rhombohedral Hf₃Si₃N₈ [R3] by PET-OMat-S (machine-learned potential) -> softest optical mode frequency at q = 0 (negative if unstable) 86.58 cm⁻¹
In2ScAlN4 [Pm] by PBEsol -> G_VRH 56.92 GPa, isotropic Young's modulus in the Voigt–Reuss–Hill (VRH) scheme 151.6 GPa
SiO2 [P6222] by mBJ -> calculated E_g 8.27 eV [experiment: SiO2 (quartz, P3121): band gap 9.0 eV (approximate)]
trigonal Ga₂NP [P3m1], on the lattice of Al2NP by PBEsol -> D(E) averaged from about 0.2 eV below to about 0.2 eV above E_F 0.079 states/eV per atom
rhombohedral GaScN₂ [R3̄m], on the lattice of InGaN2 by MACE-MPA-0 (machine-learned potential) -> bulk modulus B 134 GPa
orthorhombic PbSiCSn [Pmn2₁] by PBEsol -> D(E) averaged from about 0.2 eV below to about 0.2 eV above E_F 0.368 states/eV per atom
rhombohedral Au₃Pt₄ [R3m], +3% uniaxial strain along [0001], other dimensions held by PET-OMat-S (machine-learned potential) -> E_strained − E_unstrained 10.20 meV per atom, stress along the uniaxial loading direction (positive for tension) 6.337 GPa
rhombohedral Ge₃Si₂ [R3̄m], +2.4% biaxial strain in the (0001) plane, other dimensions held by PBEsol -> E_strained − E_unstrained 14.42 meV per atom, half-trace of the in-plane stress tensor (compression negative) 4.332 GPa